DFT results

formula  space group  system  theory  remark  result  experimental value
Er4FeGa6Ni6  Im-3m  -  GGA-PBE  -  formation enthalpy -0.33 eV atom⁻¹  -
w-BN  P63mc  -1.2% strain applied along the [1-100] axis  GW (G0W0 from PBEsol)  -  theoretical band gap 6.64 eV  unstrained BN (hexagonal, P63/mmc): band gap = 5.96 eV (indirect)
Pt2Se6V  C2/m  biaxially strained by -1.5% in the (001) plane  PBE+D3(BJ)  -  N(E) within ~0.2 eV of E_F 0.458 states/eV per atom; near-E_F spin polarization 67.10 %; maximum site-projected spin moment 1.374 Bohr magnetons; elastic strain energy 4.168 meV per atom; mean biaxial stress (tension positive) -2.109 GPa  -
AlCl2Pd3Ti2  I-4m2  -  optB88-vdW  doubtful: it includes the strain energy of another functional's geometry  formation enthalpy -0.80 eV atom⁻¹  -
3R-WS2  R3m  at 4.5 GPa  HSE06@PBE  -  theoretical direct gap E_g,dir 2.482 eV  WS2 (3R, R3m) at ambient pressure: smallest direct gap = 2.06 eV (77 K, A exciton transition energy, exciton binding not added)
cubic AlP  -  -  r²SCAN+D3(BJ)  -  theoretical direct gap E_g,dir 4.003 eV  smallest direct gap = 3.56 eV (300 K)
ordered In0.75Ga0.25Se  -  2D slab, +1% equibiaxial in-plane strain  GGA-PBE  doubtful  VBM depth below vacuum 5.84 eV  -
Ba2H8HgSn  P4mm  -  PBE+D3(BJ)  -  formation enthalpy -0.14 eV atom⁻¹  -
C15 Ir2Sr  -  -  GGA-PBEsol  -  N(E) within ~0.2 eV of E_F 1.032 states/eV per atom  -
Al5InN6  P31m  -  RPBE  -  formation enthalpy -0.99 eV atom⁻¹  -
N3Ta2V  P-6  biaxially strained by -0.75% in the (0001) plane  GGA-PBEsol  -  theoretical band gap 0.00 eV  -
ordered Sc0.6In0.4N  R-3m  -3.6% [0001] uniaxial strain, lateral dimensions fixed  GGA-PBEsol  -  CBM effective mass 0.63 m_e  -
CdCr6Ge  Pm-3  biaxially strained by -1.6% in the (001) plane  MACE-MPA-0 (machine-learned potential)  -  volume per atom 12.7 Å³ per atom  -
ordered AlAs0.5Sb0.5  P-4m2  -  MACE-MPA-0 (machine-learned potential)  without LO-TO splitting  highest Γ-point phonon frequency 310 cm^-1  -
ordered Hf0.75Ti0.25O2  P-4m2  -  GGA-PBE  -  volume per atom 11.0 Å³ per atom  -
ordered In0.5Ga0.5As  P3m1  biaxially strained by -0.75% in the (11-20) plane  r²SCAN  -  unit-cell edge length a 4.133 Å; cell parameter along the c axis 6.812 Å; density 5.476 g/cm3; mean NN distance 2.494 Å; min. In–1NN distance 2.582 Å; longest In bond length in the first coordination shell 2.633 Å  -